First-principles data

At the LAK on r²SCAN geometries level, an In atom (neighbours O at 2.08, 2.10, 2.13 and 2.23 Å; H at 1.89 Å; nearest metal In at 3.15 Å; 1.89 Å from the defect) at an O vacancy holding one H (charge 0; as H on metal; the missing O was bonded to 2 In and 1 Ga; nearest metals Ga at 2.0 Å, In at 2.0 Å, In at 2.1 Å, In at 3.7 Å and Ga at 3.7 Å) in In-Ga-O in the amorphous phase (In:Ga at. ratio 1:1) (remark: a learned potential made the glass; it may ionize in a larger cell; this form is never the stable one in HSE06) shows a net s spin on the atom (in its PAW sphere) of -0.005 electrons, a net p spin on the atom (in its PAW sphere) of 0.007 electrons and a net d spin on the atom (in its PAW sphere) of 0.007 electrons.

At the HSE06 on r²SCAN geometries level, a Ga atom (neighbours O at 1.81, 1.90, 1.91, 1.94 and 2.15 Å; nearest metal Ga at 2.94 Å; 3.14 Å from the defect) at an O vacancy holding one H (charge 0; as H on metal; the missing O was bonded to 2 Ga and 1 Zn; nearest metals Ga at 1.6 Å, Zn at 2.1 Å, Ga at 2.8 Å, Ga at 3.1 Å and Ga at 3.2 Å) in Ga-Zn-O in the amorphous phase (Ga:Zn at. ratio 5:1) (remark: a learned potential made the glass; this form is never the stable one in HSE06) shows a net s spin on the atom (in its PAW sphere) of 0.003 electrons, a net p spin on the atom (in its PAW sphere) of 0.001 electrons and a net d spin on the atom (in its PAW sphere) of 0.000 electrons.